compound & space group & case & method & remark & result \\
\hline
zinc-blende ZnS & F-43m & Au on Zn's site, net spin 2 μB at charge +1 and 1 μB at charge 0 & r2SCAN & this method missed its lab check & transition level ε(+/0) measured from the VBM 0.07 eV; transition level ε(+/0) measured down from the CBM 2.64 eV \\
a free-standing (001) film of 6 cation layers cut from polar orthorhombic (Pca21) Hf0.5Zr0.5O2 & - & polar axis c, Hf and Zr in alternate planes, 1×2 cell, with 2 × (OH⁻ added on the positive face and H⁺ added on the negative face), doped with 2 Ga for Hf and 1 O vacancy per 53 Å² cell, dopants in the outermost cation layer at the polarization's negative face & r²SCAN+rVV10 & not checked against measurements; includes a lasting rearrangement of the host & site-averaged gallium effective coordination number 4.5; mean distance from Ga to its bonded neighbours 1.944 Å; mean net atomic charge of Ga from Bader analysis 1.92 e; d_min(Ga–Ga) 3.72 Å; smallest separation between gallium and a vacant oxygen site 2.52 Å; mean change of the bond vectors well away from the dopants 0.01 Å \\
Ti5Si3 & P63/mcm & Ar migration by the interstitial mechanism, in the fastest direction, along [001], under 1 bar of Ar, as if the solution stayed dilute and no compound formed & r²SCAN+rVV10 + harmonic transition-state theory on rescaled r²SCAN geometries and vibrations & not checked against measurements; one saddle of the network is mostly a move of host atoms, with an assumed prefactor & log10 permeability in atoms/(m·s) at 100 °C -79.5; log10 permeability in atoms/(m·s) at 400 °C -37.6; log10 permeability in atoms/(m·s) at 800 °C -18.2 \\
interstitial oxygen in low-density amorphous InGaZnO4 (5.53 g/cm³) & - & where, in charge state 0, a peroxide bond joins an O lying 1.96 Å from Zn and 2.13 Å from In to an O lying 2.18, 2.24 and 2.33 Å from three In atoms & HISS & a learned potential made the glass; not checked against measurements, and a related check on crystals missed; a single hole may be bound too weakly; one site in one model; includes a lasting rearrangement of the glass & effective correlation energy U -0.91 eV \\